KHf2Cl6 in P-31m, no. 162
functional: HSE06
E_f: -1.62 eV per atom

AgIrPt4Al8 in P2/m
functional: PBEsol
E_f: -0.83 eV per atom

Sc2GeS4 in C2/m, no. 12
functional: MACE-MPA-0 (machine-learned potential)
E_f: -1.40 eV per atom

C2Cl6Br5SeTa in Cmc2_1, no. 36
functional: MS1
remark: doubtful: it includes the strain energy of another functional's geometry
E_f: -0.40 eV per atom

AlGaN2 in R-3m, no. 166
functional: RPA@r2SCAN
E_f: -0.78 eV per atom

Mg2Pb5S5Se2 in R3m, no. 160
functional: LDA
remark: doubtful: it includes the strain energy of another functional's geometry
E_f: -0.80 eV per atom

NbWMo2Rh2 in Imm2
functional: r2SCAN+rVV10
remark: doubtful: it includes the strain energy of another functional's geometry
E_f: 0.05 eV per atom

LuMg2La in Fm-3m, no. 225
functional: HSE06
remark: doubtful: it includes the strain energy of another functional's geometry
E_f: -0.14 eV per atom

AuScSe2 in P3m1
functional: RPA@r2SCAN
remark: doubtful: it includes the strain energy of another functional's geometry
E_f: -1.03 eV per atom

Mg2Sc2Nb in I4/mmm, no. 139
functional: LDA
remark: doubtful: it includes the strain energy of another functional's geometry
E_f: 0.04 eV per atom

ZnCoO2 in Pmmm
functional: PBEsol
E_f: -0.94 eV per atom

CrV2CN2 in I4/mmm
functional: PBEsol
remark: not the ground state
E_f: -0.74 eV per atom